Simulation summary

H$_2$S on freestanding 1L-MoSe$_2$, molecular adsorption, coverage 0.66 nm⁻² by r2SCAN+rVV10 => closest nonbonded contact between adsorbate S and surface Se 3.59 angstrom, largest change in sulfur-hydrogen bond length on adsorption 0.003 angstrom